Calculated properties

When Ru (#225) (in tension along [221], other stresses relaxed) is calculated with r²SCAN (remark: past the first instability in r2SCAN), the true tensile stress (at 17.5% tensile strain) is 40.8 GPa.